DFT results

Q: What does DFT-PBEsol give for a lanthanum-for-barium substitution (La_{Ba}) (site 2 of 2) in Ba3NbFe2O9 (P-3m1) (with 11.1% lanthanum) (remark: doubtful: the cells may differ in a second way, such as a distortion that only some of them made, so their differences needn't come from the stated change)?
A: The density of electronic states g(E) within roughly 0.4 eV on either side of the Fermi level is 0.222 states/eV per atom, the spin polarization near the Fermi level is -75.86 %, the cell spin magnetic moment is 20.01 Bohr magnetons and the largest atomic spin magnetic moment is 3.357 Bohr magnetons.